DFT results

Formula	Case	Theory	Remark	Result
the (311) twin boundary in C11b MoSi2	-	PBEsol	not checked against measurements	grain boundary energy 2.260 J/m²
Σ13 (510)[001] symmetric tilt grain boundary in fluorite NiSi2	-	RPBE	not checked against measurements; a lower structure may exist	grain boundary energy 0.831 J/m²
Σ55 (9-52)[11-2] symmetric tilt grain boundary in bcc Ta	-	r²SCAN	this method missed its lab check; may depend on the cell's size	grain boundary energy 1.363 J/m²; excess volume per area 0.24 Å
the Σ39 (752)[-111] symmetric tilt grain boundary in fcc Al	-	PBEsol	the same calculation in r2SCAN missed its lab check	grain boundary energy 0.552 J/m²
the asymmetric 22.6° grain boundary (13 -11 3)/(7 13 -9) (Σ13) in bcc Mo	-	r²SCAN	not checked against measurements	grain boundary energy 2.13 J/m²
the Σ29 (423)[11-2] symmetric tilt grain boundary in fcc Rh	-	PBEsol	the same calculation in r2SCAN missed its lab check	grain boundary energy 1.513 J/m²
asymmetric 52.2° grain boundary (3 -4 0)/(2 -11 10) (Σ75) in fluorite CoSi2	-	r²SCAN	not checked against measurements	grain boundary energy 1.4 J/m²
Σ17(410)[001] symmetric tilt grain boundary of fcc copper	-	PBEsol	the same calculation in r2SCAN missed its lab check	grain boundary energy 1.030 J/m²
asymmetric 46.4° grain boundary (12 -11 5)/(16 -3 -5) (Σ29) in CsCl-type RuAl	-	r²SCAN	not checked against measurements	grain boundary energy 1.85 J/m²
(411) twin boundary in rutile SnO2	-	r²SCAN	not checked against measurements; a lower structure may exist	grain boundary energy 1.819 J/m²; excess volume per area 0.38 Å
(11-22) boundary between twin-related grains of WC-type MoP	-	r²SCAN	not checked against measurements	grain boundary energy 1.117 J/m²; excess volume per area 0.08 Å
Σ5 (430)/(100)[001] asymmetric tilt grain boundary in bcc Nb	-	RPBE	the same calculation in r2SCAN missed its lab check; may depend on the cell's size	grain boundary energy 1.224 J/m²
Σ21 (4-21)[11-2] symmetric tilt grain boundary in bcc W	-	r²SCAN	this method missed its lab check	grain boundary energy 2.844 J/m²; excess volume per area 0.33 Å
Σ43 (335)[1-10] symmetric tilt grain boundary in diamond-cubic Ge	-	r²SCAN	not checked against measurements; may depend on the cell's size	grain boundary energy 0.340 J/m²; excess volume per area 0.32 Å
the (21-34) twin boundary in hcp Ru	-	RPBE	the same calculation in r2SCAN missed its lab check	grain boundary energy 1.833 J/m²
the Σ3 (110) twist grain boundary in CsCl-type IrAl	-	r²SCAN	not checked against measurements	grain boundary energy 0.725 J/m²; excess volume per area 0.15 Å
rock-salt TiN Σ3 (11-1)/(-1-15)[1-10] asymmetric tilt grain boundary	-	RPBE	not checked against measurements; a lower structure may exist	grain boundary energy 2.092 J/m²
MnP-type RhSi 78° (1 -3 -1)/(-4 2 -1) asymmetric GB	-	r²SCAN	not checked against measurements; a lower structure may exist	grain boundary energy 1.05 J/m²
Σ5 (430)/(100)[001] asymmetric tilt grain boundary in diamond-cubic Si	-	HSE06	not checked against measurements	grain boundary energy 0.415 J/m²
(40-41) boundary between twin-related grains of WC-type TaN	-	r²SCAN	not checked against measurements; a lower structure may exist	grain boundary energy 2.756 J/m²; excess volume per area 0.56 Å
the (11-22)[1-100] symmetric tilt grain boundary in hcp Hf	-	r²SCAN	this method missed its lab check	grain boundary energy 0.387 J/m²; excess volume per area 0.09 Å
Σ11 (332)[1-10] symmetric tilt grain boundary in CsCl-type NiAl	-	RPBE	not checked against measurements	grain boundary energy 0.740 J/m²
Os2Al3-type Ru2Al3 70° (1 0 1)/(-5 -1 -2) asymmetric GB	-	r²SCAN	not checked against measurements	grain boundary energy 1.57 J/m²
(31-41) twin boundary in osmium with the hexagonal close-packed structure	-	PBEsol	the same calculation in r2SCAN missed its lab check	grain boundary energy 2.624 J/m²
Σ33 (714) symmetric [11-2] tilt grain boundary in fcc iridium	-	PBEsol	the same calculation in r2SCAN missed its lab check	grain boundary energy 2.063 J/m²
the (012) twin boundary in MnP-type NiSi	-	RPBE	not checked against measurements	grain boundary energy 0.812 J/m²
Σ7 (321)[-111] symmetric tilt grain boundary in diamond-cubic C	-	PBEsol	not checked against measurements	grain boundary energy 3.986 J/m²
(112) twin boundary in C54 TiSi2	with a the shortest axis and c the longest	PBEsol	not checked against measurements	grain boundary energy 1.196 J/m²
the Σ17 (223)[1-10] symmetric tilt grain boundary in rock-salt HfN	-	r²SCAN	not checked against measurements; a lower structure may exist	grain boundary energy 1.538 J/m²; excess volume per area 0.47 Å
the asymmetric 90° grain boundary (1 0 0)/(0 1 0) in δ-Ni2Si	-	RPBE	not checked against measurements	grain boundary energy 0.83 J/m²
Σ5 (310)[001] symmetric tilt grain boundary in rock-salt TiC	-	RPBE	not checked against measurements	grain boundary energy 2.312 J/m²
the Σ9 (221)[1-10] symmetric tilt grain boundary in rock-salt TaC	-	PBEsol	not checked against measurements	grain boundary energy 2.423 J/m²